{"formula": "Si→Rh substitution (Si in place of Rh) at the Σ3 (112)[1-10] symmetric tilt GB in CsCl-structure RhAl", "case": "most stable site, one solute atom per 0.87 nm²", "xc": "DFT-r2SCAN", "d_min(Si-Rh) at the Si solute [Å]": 2.40, "d_min(Si-Al) at the Si solute [Å]": 2.65, "Bader charge of solute Si [e]": -0.80, "V_Vor(Si solute) [Å³]": 14.1}
{"formula": "uncoated TiN(100) substrate", "case": "ordered monolayer of the phosphonic acid C4H11O3P (R-PO(OH)2 → RPO3H* + ½ H2, R = butyl), 4.48 molecules per nm², 2 per cell", "xc": "rev-vdW-DF2", "remark": "not checked against measurements", "per-molecule reaction energy ΔEr (from the uncoated surface and gaseous reactant, ΔEr < 0 favorable) [eV]": -3.30, "area-normalised energy of reaction between the uncoated substrate and the vapour (negative when exothermic) [eV/nm²]": -14.8, "Φ_bare [eV]": 3.19}
{"formula": "amorphous HfO2 with 6.7 OH groups/nm²", "case": "surface O atom (bonded to H and Hf, and to Mg of the adsorbate; 1.2 Å below the adsorbate-free surface's top heavy atom; one of 2 alike) beside intact adsorbed MgCp2, coverage 0.84 per nm²", "xc": "PBEsol ΔSCF on r2SCAN+rVV10 geometries", "remark": "its lab check passed, but had no case like this; one small patch, and a learned potential made the glass; partly dissociated, with a bond stretched by over 18%", "O 1s binding energy (referenced to the vacuum level of the adsorbate-free surface, calibrated to one measured line) [eV]": 535.51, "O 1s core-level shift with respect to the substrate line [eV]": 1.00}
{"formula": "gas-phase reaction Si(OCH3)3(CH2CH2CH3) + SiF(OH)(OSiH3)2 → Si(OCH3)2(CH2CH2CH3)(OSiF(OSiH3)2) + CH3OH", "case": "second reactant: a molecular model of a silanol beside a fluoride; surface modeled: silica", "xc": "transition-state theory with Eckart tunneling on PBE0-D3(BJ)//ωB97X-D3(BJ)", "remark": "not checked against measurements", "log10(k∞/cm³ molecule⁻¹ s⁻¹) at 100 °C": -26.6, "log10(k∞/cm³ molecule⁻¹ s⁻¹) at 200 °C": -24.9, "log10(k∞/cm³ molecule⁻¹ s⁻¹) at 300 °C": -23.8, "log10(k∞/cm³ molecule⁻¹ s⁻¹) at 400 °C": -22.9}
{"formula": "amorphous HfO2 between TaN(001) electrodes", "case": "O atom (bonded to 1 Ta at 2.12 Å and 3 Hf at 2.17 to 2.22 Å; 2.0 Å into the amorphous HfO2 from the electrode's outer plane) in a stack", "xc": "r2SCAN ΔSCF", "remark": "atoms' shifts narrowly missed their lab check; one small model of the interface; the shift's zero is unsure by a few tenths of an eV", "O 1s core-electron binding energy shift (ΔCEBE), zeroed at the mean for amorphous HfO2 lying 3 to 5.5 Å from the metal [eV]": 0.19}
{"formula": "amorphous SiO2 with 4.1 OH per nm²", "case": "reaction O-H* + Si(NCO)4 → O-Si(NCO)3* + HNCO, 1.45 nm² cell", "xc": "r2SCAN+rVV10", "remark": "one patch of a glass that a learned potential made; the slab has a lower form", "H–N separation at the saddle point for the bond that forms [Å]": 1.34, "Si–O separation at the saddle point for the bond that forms [Å]": 1.80, "H–O separation at the saddle point for the bond that forms [Å]": 1.03, "shorter of the two scissile oxygen–hydrogen bond distances at the transition state [Å]": 1.14, "oxygen–hydrogen distance in the transition state for the longer of the two such bonds broken in the reaction [Å]": 1.48, "dTS(Si–N) of the bond cleaved in the reaction [Å]": 1.82}
{"formula": "PtScZn", "sg": "Cmcm", "case": "r2SCAN structure, axes a < c < b", "xc": "LAK", "resistivity–mean free path product for transport along a, constant-λ approximation [×10⁻¹⁶ Ω m²]": 9.84, "product of bulk resistivity and electron mean free path for current along b, with constant mean free path [×10⁻¹⁶ Ω m²]": 17.9, "ρλ along the c axis at constant λ [×10⁻¹⁶ Ω m²]": 14.7, "resistivity-mean free path product ρλ in the constant-λ approximation (from the orientationally averaged conductivity) [×10⁻¹⁶ Ω m²]": 13.3}
{"formula": "disilicon dinitride oxide", "sg": "Cmc2_1", "case": "O_N–V_Si, charge 0, spin 1/2, about C1 symmetry, nucleus: O with 2 Si at 1.62 to 1.64 Å, 2.73 Å from the atom with the most spin", "xc": "DFT-HSE06", "¹⁷O isotropic hyperfine coupling constant [MHz]": -14.8, "uniaxial hyperfine constant b of the oxygen-17 nucleus (A∥ = a + 2b) [MHz]": -2.42, "¹⁷O quadrupolar coupling constant CQ [MHz]": -5.60, "asymmetry of the EFG tensor": 0.22, "net unpaired spin inside the atomic Voronoi polyhedron [electrons]": 0.014, "s contribution to the site's PAW-sphere spin magnetisation [electrons]": 0.002}
{"formula": "Si(100)-(2×1), with one OH and one H on each dimer, and every OH on the same side of the row", "case": "C atom (in C7H6O; bonded to H and 2 C; one of 5 alike) of reacted benzaldehyde (inserted into a surface Si-Si bond), coverage 0.85 per nm²", "xc": "HSE06 ΔSCF on r2SCAN+rVV10 geometries", "remark": "not checked against measurements; other products may be lower", "core-level C 1s binding-energy shift (relative to C bonded to H and 2 C in gaseous benzaldehyde, 1.38 and 1.39 Å from its heavy neighbours) [eV]": -1.71}
{"formula": "NH3 on the Si-terminated (021) facet of TiSi2 in the C49 structure (axis convention a < c < b)", "xc": "r2SCAN+rVV10//rev-vdW-DF2", "remark": "the same calculation in rev-vdW-DF2 missed its lab check", "chemisorption or physisorption energy (negative if bound) [eV]": -0.81}
{"formula": "amorphous In-Zn oxide (In:Zn = 1:2)", "case": "O vacancy (charge +1; the missing O was bonded to 2 In and 2 Zn; nearest metals In at 2.0 Å, Zn at 2.3 Å, Zn at 2.5 Å, In at 2.7 Å and Zn at 3.2 Å)", "xc": "DFT-HSE06", "remark": "not checked against measurements; a learned potential made the glass; it may ionize in a larger cell", "E(q) − [E(q+1) + E(q−1)]/2 (positive means charge state q is never stable) [eV]": 0.40}
{"formula": "antipolar orthorhombic ZrO2 (Pbca) with 12.5 cat.% Y, 6.25 cat.% Ti and charge-compensating oxygen vacancies (3.12% of O sites)", "case": "stress-free, one quasi-random Zr26Y4Ti2O62 cell", "xc": "DFT (LDA)", "remark": "not checked against measurements", "calculated E_gap (counting any defect levels) [eV]": 2.85}